Zr4Se2TeS5 [Cm] by evGW0@r2SCAN → calculated smallest direct gap 1.106 eV
C₁₀O₁₀Tc₂ [C2/c] by HSE06 → calculated smallest direct gap 3.737 eV
SiCl4 [I-43m], at 0.5 GPa by GW (G₀W₀@HSE06) → calculated smallest direct gap 10.18 eV
C₄OS₅ [Pc], under an applied pressure of 2 GPa by HSE06+D3 → calculated smallest direct gap 2.311 eV, hole mass (harmonic mean over directions) 1.485 m_e
MgGa₂HfO₆ [R3], +3% [0001] uniaxial strain by WC → calculated smallest direct gap 3.402 eV
CaGeBr6 [Fm-3m], on the lattice of SrGeBr6 by HSE06 → calculated smallest direct gap 0.885 eV
C₄H₄O₂ [P2₁], ε_biax = +3% in the (001) plane, all other strains zero by DD-RSH-CAM → calculated smallest direct gap 7.776 eV
Sr2Ca2SbBiO [I4mm] by HSE06 → calculated smallest direct gap 1.533 eV